Computed values

- tetragonal La2Sc2O in P4/mmm: r2SCAN meta-GGA oxygen 2p occupation number per atom 4.8, oxygen 2p band centre (filled states only, Fermi level at zero) -5.33 eV
- orthorhombic PrMgNi4H4 in Pmn2_1: r2SCAN meta-GGA praseodymium 5d occupation number per atom 2.6, praseodymium 5d band centre (filled states only, Fermi level at zero) -3.50 eV, nickel 3d occupation number per atom 8.9, nickel 3d band centre (filled states only, Fermi level at zero) -2.02 eV, hydrogen 1s occupation number per atom 1.3, hydrogen 1s band centre (filled states only, Fermi level at zero) -6.52 eV
- orthorhombic RbTl2NbO4 in Pmn2_1: r2SCAN+rVV10 niobium 4d occupation number per atom 2.7, niobium 4d band centre (filled states only, valence band top at zero) -3.55 eV, oxygen 2p occupation number per atom 4.9, oxygen 2p band centre (filled states only, valence band top at zero) -2.52 eV
- triclinic C4H7K3O12P2 in P-1: r2SCAN+rVV10 phosphorus 3p occupation number per atom 1.1, phosphorus 3p band centre (filled states only, valence band top at zero) -4.75 eV, oxygen 2p occupation number per atom 4.9, oxygen 2p band centre (filled states only, valence band top at zero) -2.62 eV
- orthorhombic Sc4TeS2 in Cmcm: r2SCAN meta-GGA sulfur 3p occupation number per atom 4.7, sulfur 3p band centre (filled states only, Fermi level at zero) -5.67 eV
- Pt8Ga2Sn in C2/m: r2SCAN meta-GGA tin 5s occupation number per atom 1.4, tin 5s band centre (filled states only, Fermi level at zero) -8.52 eV, tin 5p occupation number per atom 2.6, tin 5p band centre (filled states only, Fermi level at zero) -4.73 eV
- Sr4AlSn8 in Pmm2: r2SCAN meta-GGA aluminum 3p occupation number per atom 2.3, aluminum 3p band centre (filled states only, Fermi level at zero) -3.86 eV, tin 5s occupation number per atom 1.6, tin 5s band centre (filled states only, Fermi level at zero) -6.90 eV, tin 5p occupation number per atom 3.0, tin 5p band centre (filled states only, Fermi level at zero) -2.06 eV
- triclinic C16H11F3O in P-1: r2SCAN+rVV10 carbon 2p occupation number per atom 2.7, carbon 2p band centre (filled states only, valence band top at zero) -4.60 eV, hydrogen 1s occupation number per atom 0.7, hydrogen 1s band centre (filled states only, valence band top at zero) -5.44 eV, oxygen 2p occupation number per atom 4.6, oxygen 2p band centre (filled states only, valence band top at zero) -2.70 eV
- tetragonal Ti4Fe3Pt in P4/mmm: r2SCAN meta-GGA titanium 3d occupation number per atom 2.9, titanium 3d band centre (filled states only, Fermi level at zero) -2.20 eV, iron 3d occupation number per atom 6.9, iron 3d band centre (filled states only, Fermi level at zero) -2.07 eV, platinum 5d occupation number per atom 8.8, platinum 5d band centre (filled states only, Fermi level at zero) -4.77 eV
- tetragonal Sc6InGa in P4/mmm: r2SCAN meta-GGA gallium 4s occupation number per atom 1.3, gallium 4s band centre (filled states only, Fermi level at zero) -6.36 eV, gallium 4p occupation number per atom 2.9, gallium 4p band centre (filled states only, Fermi level at zero) -1.89 eV
- hexagonal Ti2Zn2GaAl in P-6m2: r2SCAN meta-GGA titanium 3d occupation number per atom 3.1, titanium 3d band centre (filled states only, Fermi level at zero) -1.59 eV, zinc 3d occupation number per atom 9.9, zinc 3d band centre (filled states only, Fermi level at zero) -7.80 eV, gallium 4s occupation number per atom 1.3, gallium 4s band centre (filled states only, Fermi level at zero) -7.29 eV
- monoclinic Rb3Ca2BiO6 in C2/m: r2SCAN meta-GGA rubidium 4p occupation number per atom 6.0, rubidium 4p band centre (filled states only, valence band top at zero) -9.86 eV, bismuth 6s occupation number per atom 1.0, bismuth 6s band centre (filled states only, valence band top at zero) -7.87 eV, bismuth 6p occupation number per atom 1.2, bismuth 6p band centre (filled states only, valence band top at zero) -2.96 eV
- tetragonal BaCdSbF in P4/nmm: r2SCAN+rVV10 antimony 5p occupation number per atom 4.6, antimony 5p band centre (filled states only, valence band top at zero) -2.05 eV, fluorine 2p occupation number per atom 5.7, fluorine 2p band centre (filled states only, valence band top at zero) -5.87 eV
- Cs3BiV2O8 in P-3m1: r2SCAN meta-GGA vanadium 3d occupation number per atom 3.0, vanadium 3d band centre (filled states only, valence band top at zero) -2.70 eV, oxygen 2p occupation number per atom 4.9, oxygen 2p band centre (filled states only, valence band top at zero) -1.68 eV
- tetragonal ZnPtTaO6 in P4_2nm: r2SCAN meta-GGA oxygen 2p occupation number per atom 4.9, oxygen 2p band centre (filled states only, Fermi level at zero) -3.34 eV
- orthorhombic CsTc2F11 in Ibam: r2SCAN meta-GGA cesium 5p occupation number per atom 6.0, cesium 5p band centre (filled states only, valence band top at zero) -5.79 eV, technetium 4d occupation number per atom 4.2, technetium 4d band centre (filled states only, valence band top at zero) -4.51 eV, fluorine 2p occupation number per atom 5.5, fluorine 2p band centre (filled states only, valence band top at zero) -4.00 eV